At the CCSD(T)//ωB97X-D3(BJ) level, dissociative electron capture by gaseous HfOF2 to give HfOF⁻ and atomic fluorine (remark: not checked against measurements) shows an E_th (thermochemical, 0 K) of 4.31 eV.

According to B2GP-PLYP-D3(BJ)//ωB97X-D3(BJ), ion-pair production in the gas phase (e + SiHFClI → SiHClI⁺ + F⁻ + e) (remark: not checked against measurements) has an E_th (thermochemical, 0 K) of 10.57 eV.

According to ωB97M-V//ωB97X-D3(BJ), the gas-phase ion-pair formation e⁻ + Hthd → (CH3)3CCCHC(O)C(CH3)3⁺ + OH⁻ + e⁻ (parent molecule: 2,2,6,6-tetramethyl-3,5-heptanedione (enol)) (remark: not checked against measurements) has an E_th (thermochemical, 0 K) of 10.33 eV.

According to ωB97M-V//ωB97X-D3(BJ), the gas-phase ion-pair formation e⁻ + RhCp(NH3) → RhCp⁻ + NH3⁺ + e⁻ (remark: not checked against measurements) has an E_th (thermochemical, 0 K) of 10.60 eV.

According to PBE0-D3(BJ)//ωB97X-D3(BJ), the loss of F⁻ from ZrF2(NH2) on gas-phase electron attachment to leave neutral ZrF(NH2) (remark: not checked against measurements; a ground state's spin is unsure) has an E_th (thermochemical, 0 K) of 3.65 eV.

At the ωB97M-V//ωB97X-D3(BJ) level, the reaction SeHI(g) + e⁻ → SeI⁺(g) + H(g) + 2e⁻ (remark: not checked against measurements) shows an E_th (thermochemical, 0 K) of 11.77 eV.

According to PBE0-D3(BJ)//ωB97X-D3(BJ), dissociative electron capture by gaseous FeOCl2 to give FeOCl⁻ and atomic chlorine (remark: not checked against measurements) has an E_th (thermochemical, 0 K) of -0.21 eV.

At the B2GP-PLYP-D3(BJ)//ωB97X-D3(BJ) level, the gas-phase dissociative electron attachment e⁻ + Pt(cod) → Pt⁻ + cod (cod: 1,5-cyclooctadiene) (remark: not checked against measurements) shows an E_th (thermochemical, 0 K) of 0.77 eV.

According to B2GP-PLYP-D3(BJ)//ωB97X-D3(BJ), the gas-phase dissociative ionization e⁻ + HfCp2Br → HfCpBr⁺ + Cp + 2 e⁻ (remark: not checked against measurements) has an E_th (thermochemical, 0 K) of 11.21 eV.

At the PBE0-D3(BJ)//ωB97X-D3(BJ) level, the gas-phase ion-pair formation e⁻ + As(OEt) → As⁻ + OEt⁺ (rearranged) + e⁻ (remark: not checked against measurements) shows an E_th (thermochemical, 0 K) of 8.24 eV.

According to B2GP-PLYP-D3(BJ)//ωB97X-D3(BJ), the gas-phase dissociative electron attachment e⁻ + Sn(NHMe)(NEtMe) → Sn(NEtMe)⁻ + NHMe (remark: not checked against measurements) has an E_th (thermochemical, 0 K) of 2.31 eV.

According to PBE0-D3(BJ)//ωB97X-D3(BJ), the gas-phase dissociative ionization e⁻ + CCl2Br2 → CClBr2⁺ + Cl + 2 e⁻ has an E_th (thermochemical, 0 K) of 10.69 eV.

According to r²SCAN-D4//ωB97X-D3(BJ), the gas-phase dissociative ionization e⁻ + TiF(OH) → Ti(OH) + F⁺ + 2 e⁻ (remark: not checked against measurements; a ground state's spin is unsure) has an E_th (thermochemical, 0 K) of 24.12 eV.

According to ωB97M-V//ωB97X-D3(BJ), the gas-phase dissociative ionization e⁻ + MgMeCl → MgMe⁺ + Cl + 2 e⁻ (remark: not checked against measurements) has an E_th (thermochemical, 0 K) of 11.50 eV.

At the CCSD(T)//ωB97X-D3(BJ) level, dissociative electron capture by gaseous GeH2I2 to give GeH2I⁻ and atomic iodine (remark: not checked against measurements) shows an E_th (thermochemical, 0 K) of 0.14 eV.

According to ωB97M-V//ωB97X-D3(BJ), the gas-phase ion-pair formation e⁻ + AlMe(iBu) → AlMe⁺ + iBu⁻ + e⁻ (remark: not checked against measurements) has an E_th (thermochemical, 0 K) of 9.26 eV.

According to PBE0-D3(BJ)//ωB97X-D3(BJ), the gas-phase electron-impact dissociative ionization e + Ru(CO)3(OH2) → Ru(CO)2(OH2)⁺ + CO + 2e (remark: not checked against measurements) has an E_th (thermochemical, 0 K) of 8.48 eV.

At the r²SCAN-D4//ωB97X-D3(BJ) level, the gas-phase dissociative electron attachment e⁻ + GeMe3(vinyl) → GeMe3 + C2H3⁻ (remark: not checked against measurements) shows an E_th (thermochemical, 0 K) of 3.03 eV.

According to r²SCAN-D4//ωB97X-D3(BJ), the gas-phase dissociative electron attachment e⁻ + TaCl3(OiPr) → TaCl3 + OiPr⁻ (remark: not checked against measurements; a ground state's spin is unsure) has an E_th (thermochemical, 0 K) of 2.90 eV.

According to r²SCAN-D4//ωB97X-D3(BJ), the loss of F⁻ from IrF2Cl on gas-phase electron attachment to leave neutral IrFCl (remark: not checked against measurements) has an E_th (thermochemical, 0 K) of 0.26 eV.

According to r²SCAN-D4//ωB97X-D3(BJ), the gas-phase dissociative ionization e⁻ + GaMe3(CO) → GaMe2(CO) + CH3⁺ + 2 e⁻ (remark: not checked against measurements) has an E_th (thermochemical, 0 K) of 12.64 eV.

At the r²SCAN-D4//ωB97X-D3(BJ) level, the SnH(NH2)⁺ + NH2⁻ channel in the electron-impact ion-pair dissociation of gas-phase SnH(NH2)2 (remark: not checked against measurements) shows an E_th (thermochemical, 0 K) of 9.47 eV.

At the PBE0-D3(BJ)//ωB97X-D3(BJ) level, the gas-phase dissociative ionization e⁻ + Ti(NH2)(NMe2) → Ti(NMe2) + NH2⁺ + 2 e⁻ (remark: not checked against measurements; a structure keeps a stray imaginary mode; a ground state's spin is unsure) shows an E_th (thermochemical, 0 K) of 15.06 eV.

At the PBE0-D3(BJ)//ωB97X-D3(BJ) level, the gas-phase dissociative electron attachment e⁻ + GaF3(SMe2) → GaF2(SMe2)⁻ (as loosely held pieces) + F (remark: not checked against measurements) shows an E_th (thermochemical, 0 K) of 3.08 eV.